Simulation summary

PBEsol gives bismuth thiophosphate (space group No. 82) a minimum optical phonon frequency ω_min at the Γ point (imaginary modes negative) of 42.49 1/cm.